Simulation summary

Calculations on nitrogen incorporated in place of oxygen in an amorphous InGaZnO4 network quenched at 3 kelvin per picosecond (site: O, original bonds: O–Ga 1.84 Å, O–Ga 1.86 Å, O–In 2.20 Å) with DD-PBE0 (remark: a learned potential made the glass; not checked against measurements, and a related check on crystals missed; a single hole may be bound too weakly; one site in one model; includes a lasting rearrangement of the glass) yield an effective electron–electron correlation energy U of 0.09 eV.